Crystal & Space group & Theory & Remark & Result & experimental value \\
\hline
La2Zr2O7 & Cmc21 & hybrid DFT (HSE06) & - & high-frequency dielectric constant 4.11; refractive index 2.03; birefringence magnitude 0.044; normal-incidence reflectivity from ε∞ 0.115; electronic polarisability 19.8 Å³ per formula unit & - \\
K2ZnCl4 & Pna21 & hybrid DFT (HSE06) & - & high-frequency dielectric constant 2.49; refractive index 1.58; birefringence magnitude 0.026; normal-incidence reflectivity from ε∞ 0.050; electronic polarisability 15.2 Å³ per formula unit & - \\
GeSe & Pmmn & hybrid DFT (HSE06) & - & high-frequency dielectric constant 21.9; refractive index 4.68; birefringence magnitude 1.682; normal-incidence reflectivity from ε∞ 0.419; electronic polarisability 9.91 Å³ per formula unit & GeSe (Pnma): refractive index = 4.25 (at 589 nm) \\
NaY(BH4)4 & Cmcm & DFT (r2SCAN) & has imaginary modes & high-frequency dielectric constant 2.38; refractive index 1.54; birefringence magnitude 0.010; normal-incidence reflectivity from ε∞ 0.046; electronic polarisability 17.4 Å³ per formula unit; highest polar longitudinal optical phonon frequency 2589 1/cm & - \\
SnSi2O6 & C2/c & DFT (r2SCAN) & - & high-frequency dielectric constant 2.90; ε0 − ε∞ 3.75; refractive index 1.70; birefringence magnitude 0.011; normal-incidence reflectivity from ε∞ 0.068; electronic polarisability 10.1 Å³ per formula unit & - \\
Li7TaO6 & R3 & hybrid DFT (HSE06) & - & high-frequency dielectric constant 3.13; refractive index 1.77; birefringence magnitude 0.037; normal-incidence reflectivity from ε∞ 0.077; electronic polarisability 12.7 Å³ per formula unit & - \\
C13H9MnNO5 & Imma & hybrid DFT (HSE06) & - & high-frequency dielectric constant 2.71; refractive index 1.65; birefringence magnitude 0.154; normal-incidence reflectivity from ε∞ 0.060; electronic polarisability 28.0 Å³ per formula unit & - \\
Tl2TiGe3O9 & P63/m & DFT (r2SCAN) & - & high-frequency dielectric constant 4.24; ε0 − ε∞ 24.1; refractive index 2.06; birefringence magnitude 0.028; normal-incidence reflectivity from ε∞ 0.120; electronic polarisability 27.2 Å³ per formula unit & - \\
Sr2OSe & P4/nmm & r2SCAN and r2SCAN+rVV10 & - & high-frequency dielectric constant 4.31; ε0 − ε∞ 9.66; refractive index 2.08; birefringence magnitude 0.055; normal-incidence reflectivity from ε∞ 0.122; electronic polarisability 12.2 Å³ per formula unit & - \\
CsSbO(OH)4 & P-1 & hybrid DFT (HSE06) & - & high-frequency dielectric constant 2.58; refractive index 1.61; birefringence magnitude 0.034; normal-incidence reflectivity from ε∞ 0.054; electronic polarisability 11.4 Å³ per formula unit & - \\
Mg3VO4 & P2/c & hybrid DFT (HSE06) & - & high-frequency dielectric constant 3.47; refractive index 1.86; birefringence magnitude 0.064; normal-incidence reflectivity from ε∞ 0.091; electronic polarisability 8.18 Å³ per formula unit & - \\
MnSnF4 & P-1 & hybrid DFT (HSE06) & - & high-frequency dielectric constant 2.93; refractive index 1.71; birefringence magnitude 0.072; normal-incidence reflectivity from ε∞ 0.069; electronic polarisability 8.19 Å³ per formula unit & - \\
K2Al2Sb2O7 & P-3m1 & hybrid DFT (HSE06) & - & high-frequency dielectric constant 2.92; refractive index 1.71; birefringence magnitude 0.102; normal-incidence reflectivity from ε∞ 0.068; electronic polarisability 20.7 Å³ per formula unit & - \\
Ga2SeS2 & Cc & DFT (r2SCAN) & - & high-frequency dielectric constant 5.79; ε0 − ε∞ 3.85; refractive index 2.41; birefringence magnitude 0.085; normal-incidence reflectivity from ε∞ 0.170; electronic polarisability 17.1 Å³ per formula unit & - \\
Ba2ScAlSe5 & Cmc21 & hybrid DFT (HSE06) & - & high-frequency dielectric constant 5.60; refractive index 2.37; birefringence magnitude 0.098; normal-incidence reflectivity from ε∞ 0.165; electronic polarisability 36.3 Å³ per formula unit & - \\
Ba2In2O5 & Pmm2 & hybrid DFT (HSE06) & - & high-frequency dielectric constant 4.06; refractive index 2.01; birefringence magnitude 0.119; normal-incidence reflectivity from ε∞ 0.113; electronic polarisability 18.2 Å³ per formula unit & - \\